Calculated properties

formula	symmetry	case	method	remark	²⁵Mg nuclear quadrupole coupling constant [MHz]	Voronoi spin population of the atom [electrons]
4H-CSi	P6_3mc	(Mg_Si–O_C) defect complex, 4H polytype, charge +1, spin 1/2, on the hexagonal site of C and the quasi-cubic site of Si, about C1 symmetry, nucleus: Mg with 3 C at 2.05 to 2.16 Å and 1 O at 2.09 Å, part of the defect, 2.16 Å from the atom with the most spin	DD-PBE0 on HSE06 geometries	-	-16.5	0.051
periclase (MgO)	-	(Ga_Mg–Na_Mg) defect complex, charge -1, spin 1/2, about C2v symmetry, nucleus: Mg with 6 O at 2.07 to 2.14 Å, 4.15 Å from the atom with the most spin, mean of 2 alike	r2SCAN on HSE06 geometries	this charge is never the stable one	-1.55	0.009
zinc-blende GaP	F-43m	Mg on Ga's site next to O on P's site, charge -1, spin 1/2, about Cs symmetry, nucleus: Mg with 1 O at 2.00 Å and 3 P at 2.53 to 2.54 Å, part of the defect, 3.41 Å from the atom with the most spin	r2SCAN on HSE06 geometries	-	-9.59	0.034
monoclinic ZrO2	P21/c	Ge on Zr's site next to Mg on Zr's site, charge -1, spin 1/2, about C1 symmetry, nucleus: Mg with 6 O at 2.07 to 2.32 Å, part of the defect, 2.91 Å from the atom with the most spin	PBEsol on HSE06 geometries	this charge is never the stable one	7.76	0.003
wurtzite AlN	P63mc	Mg on Al's site next to Mg on Al's site, charge -1, spin 1/2, about Cs symmetry, nucleus: Mg with 4 N at 2.00 to 2.07 Å, part of the defect, 2.07 Å from the atom with the most spin	PBEsol on HSE06 geometries	-	8.41	0.010